DFT results

We ran DFT-r2SCAN on Mg5ZnSn in P4/mmm and found that its field gradient Vzz (Zn) is 2.15 ×10²¹ V/m², its field gradient's asymmetry (Zn) is 0.00, its quadrupole coupling size (Zn) is 6.35 MHz, its highest NQR line (Zn) is 1.90 MHz, its field gradient Vzz (Sn) is -3.29 ×10²¹ V/m² and its field gradient's asymmetry (Sn) is 0.00.
When Mg₃Rb₄H₁₀ in I4/mmm is calculated with DFT-HSE06, the calculated least direct gap is 4.70 eV and the calculated band gap with spin-orbit coupling is 3.81 eV.
When SnAl₂V₆ in C2/m is calculated with DFT-r2SCAN, the energy of formation is -0.1 eV per atom.
When SnAl₃Mg₂ in R-3m is calculated with DFT-r2SCAN, the interband ε2 (3 eV) is 9.9 and the interband ε2 (5 eV) is 2.2.